r2SCAN+U run on Cr₃Mn₅O₁₆ in No. 8 finished: net spin moment = 0.88 μ_B/atom
r2SCAN+U+rVV10 run on InCo₂CsCl₈ in No. 148 finished: net spin moment = 0.00 μ_B/atom
r²SCAN run on CoP₄ in No. 14 finished: net spin moment = 0.00 μ_B/atom
r²SCAN run on MnLi₄H₆ in No. 229 finished: net spin moment = 0.00 μ_B/atom
r²SCAN run on Ru₂MnV in No. 123 finished: net spin moment = 0.00 μ_B/atom
r2SCAN+rVV10 run on OsCs₂O₄ in No. 63 finished: net spin moment = 0.00 μ_B/atom
r²SCAN run on L12 IrMn₃ finished: net spin moment = 0.93 μ_B/atom
r2SCAN+U run on CoZn₂O₄ in No. 91 finished: net spin moment = 0.00 μ_B/atom
r2SCAN+U run on MnAcGeO₅ in No. 15 finished: net spin moment = 0.00 μ_B/atom
r2SCAN+U run on Mn5(AsO4)3Cl in P63/m finished: net spin moment = 0.00 μ_B/atom
r2SCAN+rVV10 run on YbBr₃ in No. 12 finished: net spin moment = 0.00 μ_B/atom
r²SCAN run on Sn₂Mn in No. 140 finished: net spin moment = 0.00 μ_B/atom